DFT results

Q: What does HSE06@PBE give for a 2D form of MoTe2 (molybdenum ditelluride) (2L, θ = 180°, Te-over-hollow registry) (remark: doubtful: the step to a band edge, which was taken from another method's bands, may not hold here)?
A: The calculated electronic band gap is 1.45 eV.

Task: estimate the PET-MAD-S 1.6+D3(BJ) (machine-learned potential) result for Mo2TeSSe2 [R3m] ((1,1) superlattice).
Answer: K0 41 GPa